First-principles data

the cleavage of the Mo–O bond by aqueous F⁻ in the MoO$_{2}$(OH)-OMoO$_{2}$OH cluster model of MoO$_{3}$ (plus 3 explicit H2O, etchant conc. 1 M, route beginning with attachment of the incoming group to the metal) was studied in DLPNO-CCSD(T)/CBS//B3LYP-D4 plus ωB97M-V/SMD solvation (remark: this method missed its lab check; includes the metal's uptake of water; the metal may hold too few waters; forms with a further bridge, which can be much lower, were left out), where its Gibbs free energy change from the separated reactants to the bond-intact intermediate bearing a new non-water ligand on the metal center at 25 °C equals -52.3 kJ/mol, its free energy of the second transition state (Mo–O bond breaking and hydrogen transfer) with respect to the isolated reactants at 25 °C equals 1.6 kJ/mol and its relative free energy of the product complex (PC) at 25 °C, with the sum of the isolated reactants set to zero equals -24.4 kJ/mol.